When LaCuGaAl<sub>2</sub> (Imm2, orthorhombic) is calculated with r²SCAN, the bare plasma frequency ω<sub>pl</sub> is 4.45 eV, the rms band velocity at the Fermi level is 7.16 ×10⁵ m/s, the ρ<sub>0λ</sub> product is 19.5 ×10⁻¹⁶ Ω m², the lowest plasma frequency ω<sub>p</sub> is 3.86 eV, the plasma frequency along the direction where it is highest is 4.84 eV and the best-axis ρλ is 17.2 ×10⁻¹⁶ Ω m².

We ran r2SCAN+rVV10 on AuAsSe (Cm, monoclinic) and found that its bare plasma frequency ω<sub>pl</sub> is 2.85 eV, its rms band velocity at the Fermi level is 6.55 ×10⁵ m/s, its ρ<sub>0λ</sub> product is 42.1 ×10⁻¹⁶ Ω m², its lowest plasma frequency ω<sub>p</sub> is 1.70 eV, its plasma frequency along the direction where it is highest is 3.33 eV and its best-axis ρλ is 32.4 ×10⁻¹⁶ Ω m².

We ran r²SCAN on MgAg6Ga (P4/mmm) and found that its bare plasma frequency ω<sub>pl</sub> is 7.27 eV, its rms band velocity at the Fermi level is 11.2 ×10⁵ m/s, its ρ<sub>0λ</sub> product is 10.9 ×10⁻¹⁶ Ω m², its lowest plasma frequency ω<sub>p</sub> is 7.13 eV, its plasma frequency along the direction where it is highest is 7.54 eV and its best-axis ρλ is 10.2 ×10⁻¹⁶ Ω m².

We ran r²SCAN on Mg<sub>2</sub>RhGa<sub>3</sub> (P6<sub>3</sub>/mmc, hexagonal) and found that its bare plasma frequency ω<sub>pl</sub> is 5.27 eV, its rms band velocity at the Fermi level is 7.07 ×10⁵ m/s, its ρ<sub>0λ</sub> product is 13.5 ×10⁻¹⁶ Ω m², its lowest plasma frequency ω<sub>p</sub> is 5.07 eV, its plasma frequency along the direction where it is highest is 5.65 eV and its best-axis ρλ is 11.9 ×10⁻¹⁶ Ω m².

When Fe<sub>2</sub>AuAl (P4mm, tetragonal) is calculated with r²SCAN, the bare plasma frequency ω<sub>pl</sub> is 5.81 eV, the rms band velocity at the Fermi level is 7.70 ×10⁵ m/s, the ρ<sub>0λ</sub> product is 12.5 ×10⁻¹⁶ Ω m², the lowest plasma frequency ω<sub>p</sub> is 5.44 eV, the plasma frequency along the direction where it is highest is 5.98 eV and the best-axis ρλ is 11.1 ×10⁻¹⁶ Ω m².

We ran r²SCAN on FeNiAs (Pm, monoclinic) and found that its bare plasma frequency ω<sub>pl</sub> is 1.01 eV, its rms band velocity at the Fermi level is 1.40 ×10⁵ m/s, its ρ<sub>0λ</sub> product is 75.4 ×10⁻¹⁶ Ω m², its lowest plasma frequency ω<sub>p</sub> is 0.88 eV, its plasma frequency along the direction where it is highest is 1.12 eV and its best-axis ρλ is 64.5 ×10⁻¹⁶ Ω m².

When BaSr<sub>6</sub>Ca<sub>2</sub> (C2/m, monoclinic) is calculated with r²SCAN, the bare plasma frequency ω<sub>pl</sub> is 1.98 eV, the rms band velocity at the Fermi level is 3.22 ×10⁵ m/s, the ρ<sub>0λ</sub> product is 45.2 ×10⁻¹⁶ Ω m², the lowest plasma frequency ω<sub>p</sub> is 1.76 eV, the plasma frequency along the direction where it is highest is 2.33 eV and the best-axis ρλ is 33.6 ×10⁻¹⁶ Ω m².

When CaHf<sub>2</sub>Zn<sub>9</sub> (R-3m, rhombohedral) is calculated with r²SCAN, the bare plasma frequency ω<sub>pl</sub> is 4.04 eV, the rms band velocity at the Fermi level is 4.85 ×10⁵ m/s, the ρ<sub>0λ</sub> product is 15.8 ×10⁻¹⁶ Ω m², the lowest plasma frequency ω<sub>p</sub> is 3.71 eV, the plasma frequency along the direction where it is highest is 4.19 eV and the best-axis ρλ is 14.6 ×10⁻¹⁶ Ω m².